{"formula": "CaNi2In2", "sg": "P4/nmm", "xc": "r2SCAN meta-GGA", "average volume per atom [A^3/atom]": 19.9}
{"formula": "Rh2ZnSe4", "sg": "Fd-3m, no. 227", "xc": "r2SCAN meta-GGA", "slope of Eg versus pressure [meV/GPa]": 9.6, "computed band gap volume deformation potential [eV]": -0.92, "computed direct band gap deformation potential ∂Eg,dir/∂ln V [eV]": -0.77, "bulk modulus (K) [GPa]": 95.2}
{"formula": "Rb2CeNpN4", "sg": "P2/m", "xc": "r2SCAN shifted to the HSE06 gap", "refractive index at 589 nm approximately along c*": 2.32, "index of refraction along b at a wavelength of 589 nm": 2.88, "refractive index n at 6° from [100] (λ = 589 nm)": 3.04}
{"formula": "UTlK2Te4", "sg": "P2/m, no. 10", "xc": "r2SCAN+rVV10", "EFG Vzz (Tl) [×10²¹ V/m²]": 4.99, "(Vxx − Vyy)/Vzz at the Tl site": 0.29}
{"formula": "CuPt9Y2", "sg": "P4/mmm, no. 123", "xc": "r2SCAN meta-GGA", "plasma frequency ωp [eV]": 4.10, "rms band velocity at the Fermi level [×10⁵ m/s]": 3.46, "ρ·λ [×10⁻¹⁶ Ω m²]": 11.7, "ħω_p,min [eV]": 2.68, "Drude plasma energy (maximum over directions) [eV]": 4.65, "ρλ along the most favorable axis [×10⁻¹⁶ Ω m²]": 9.52}
{"formula": "Ru3Mn3MgAs4", "sg": "P-6m2, no. 187", "xc": "r2SCAN meta-GGA", "manganese 3d density of states at the Fermi energy per eV per manganese atom": 0.18, "ruthenium 4d density of states at the Fermi energy per eV per ruthenium atom": 0.67, "arsenic 4s density of states at the Fermi energy per eV per arsenic atom": 0.032, "arsenic 4p density of states at the Fermi energy per eV per arsenic atom": 0.16}
{"formula": "α-nickel pyrophosphate", "xc": "r2SCAN+U", "total magnetic moment per atom [μB per atom]": 0.09}
{"formula": "Sr2YWO6", "sg": "P21/c", "xc": "r2SCAN+U", "computed bandgap [eV]": 1.18}
{"formula": "Sn2Ag5Mg2", "sg": "Amm2, no. 38", "xc": "r2SCAN meta-GGA", "average volume of magnesium atoms by Bader partitioning [Å^3]": 7.3, "average volume of silver atoms by Bader partitioning [Å^3]": 22.0, "average volume of tin atoms by Bader partitioning [Å^3]": 27.9}
{"formula": "InAuNiZr", "sg": "F-43m, no. 216", "xc": "r2SCAN meta-GGA", "minimum nickel–indium bond distance d_min [angstrom]": 2.83, "minimum zirconium–gold bond distance d_min [angstrom]": 2.83, "minimum zirconium–nickel bond distance d_min [angstrom]": 2.83}
{"formula": "Hg2K2Rb2O", "sg": "C2/m, no. 12", "xc": "r2SCAN meta-GGA", "D(EF) with spin-orbit interaction [per eV per atom]": 0.25}
{"formula": "TiFrI3", "sg": "C2/m, no. 12", "xc": "HSE06 hybrid DFT", "computed bandgap [eV]": 2.35}
{"formula": "Bi2YTl3S6", "sg": "C2/m, no. 12", "xc": "r2SCAN+rVV10", "C44 [GPa]": 30.5, "C55 [GPa]": 30.5, "C66 [GPa]": 31.7, "C15 [GPa]": -14.8, "C25 [GPa]": 14.8, "C35 [GPa]": -0.1}
{"formula": "C18H16N4O2S", "sg": "P1", "xc": "r2SCAN+rVV10", "n-type DOS effective mass [m₀]": 9.1, "effective density of states for electrons at room temperature [cm⁻³]": 6.9e+20, "energy separation between the two lowest conduction bands [eV]": 0.79, "hole effective mass mp* [m₀]": 4.5, "hole density-of-states effective mass [m₀]": 6.2, "effective density of states in the valence band at room temperature [cm⁻³]": 3.9e+20}
{"formula": "lead dioxide", "sg": "I41/amd, no. 141", "xc": "r2SCAN meta-GGA", "minimum lead–oxygen bond distance d_min [angstrom]": 2.17}
{"formula": "Ga3Ni2Y", "sg": "P6/mmm, no. 191", "xc": "r2SCAN meta-GGA", "free-carrier plasma energy without interband screening [eV]": 3.82, "minimum Drude plasma frequency over polarization directions [eV]": 3.61, "lowest plasmon energy [eV]": 14.77, "plasmonic quality factor −ε1/ε2 at 633 nm": 0.17, "absorptance averaged over the solar spectrum in the opaque limit [%]": 41, "T_lum (film thickness 10 nm) [%]": 33}
{"formula": "BaNaClF2", "sg": "P4mm, no. 99", "xc": "r2SCAN meta-GGA", "n-type DOS effective mass [m₀]": 0.56, "effective density of states for electrons at room temperature [cm⁻³]": 1.1e+19, "energy separation between the two lowest conduction bands [eV]": 0.95, "hole effective mass mp* [m₀]": 4.2, "hole density-of-states effective mass [m₀]": 10, "effective density of states in the valence band at room temperature [cm⁻³]": 8.2e+20}
{"formula": "MgRaF4", "sg": "Cmc21, no. 36", "xc": "r2SCAN meta-GGA", "average volume per atom [A^3/atom]": 14.9}
{"formula": "V6O7F5", "sg": "P1, no. 1", "xc": "HSE06 hybrid DFT", "computed smallest direct band-gap energy Eg,dir [eV]": 1.22}
{"formula": "TiTaSe", "sg": "P4/nmm", "xc": "r2SCAN+rVV10", "ρ × λ (worst axis) [×10⁻¹⁶ Ω m²]": 120}
{"formula": "ZnCa3Sr", "sg": "Cm, no. 8", "xc": "r2SCAN meta-GGA", "formation energy from the elements [eV atom⁻¹]": -0.09}
{"formula": "Ta2Zr4Ge3C3", "sg": "C2/c, no. 15", "xc": "r2SCAN meta-GGA", "EFG Vzz (Ta) [×10²¹ V/m²]": 3.66, "(Vxx − Vyy)/Vzz at the Ta site": 0.33, "abs(CQ) for Ta [MHz]": 281, "highest NQR transition frequency for Ta [MHz]": 59.5}
{"formula": "TlFeS2O8", "sg": "R-3, no. 148", "xc": "r2SCAN+U", "average volume per atom [A^3/atom]": 14.0}
{"formula": "Lu2MoO6", "sg": "I41/acd", "xc": "r2SCAN+SOC", "magnitude of the valence-band spin splitting [meV]": 0.00, "α (VB spin splitting) [eV Å]": 0.00, "spin-splitting energy ΔE (CB) [meV]": 0.00, "conduction-band spin-splitting coefficient α [eV Å]": 0.00}
{"formula": "RaOsF6", "sg": "R-3m", "xc": "r2SCAN meta-GGA", "EFG Vzz (Ra) [×10²¹ V/m²]": 11.0, "(Vxx − Vyy)/Vzz at the Ra site": 0.00, "EFG Vzz (F) [×10²¹ V/m²]": 13.4, "(Vxx − Vyy)/Vzz at the F site": 0.06}
{"formula": "Al3PdIr2Y3", "sg": "P-62m, no. 189", "xc": "r2SCAN meta-GGA", "average volume of yttrium atoms by Bader partitioning [Å^3]": 14.6, "average volume of iridium atoms by Bader partitioning [Å^3]": 32.2, "average volume of palladium atoms by Bader partitioning [Å^3]": 30.7, "average volume of aluminum atoms by Bader partitioning [Å^3]": 11.4}
{"formula": "BaCaCdBi2", "sg": "Cmc21", "xc": "r2SCAN+rVV10", "average volume per atom [A^3/atom]": 34.4}
{"formula": "Fe9ZnSi2", "sg": "I4/mmm", "xc": "r2SCAN meta-GGA", "average volume per atom [A^3/atom]": 11.5}
{"formula": "CaLuO4B", "sg": "Pnma, no. 62", "xc": "r2SCAN meta-GGA", "conduction-band effective mass [m₀]": 0.54}
{"formula": "PaTe2I2", "sg": "C2/m, no. 12", "xc": "r2SCAN+rVV10", "Pa-projected spin moment magnitude from a calculation with spin-orbit coupling [μB]": 0.81}
{"formula": "Zn3PdHf4", "sg": "P4/mmm, no. 123", "xc": "r2SCAN meta-GGA", "remark": "metallic, and in good metals electrons carry most of the heat", "bulk modulus divided by modulus of rigidity": 3.20, "P-wave velocity VP [km s⁻¹]": 3.98, "shear wave velocity [km s⁻¹]": 1.87, "Debye velocity [km s⁻¹]": 2.10, "θ_Debye [K]": 240, "glass limit of κ_lat [W m⁻¹ K⁻¹]": 0.63}
{"formula": "C12H7Cl3", "sg": "Cc", "xc": "r2SCAN+rVV10", "mh* (∥ a) [m₀]": 1.3, "hole effective mass mh* normal to the (001) plane [m₀]": 24}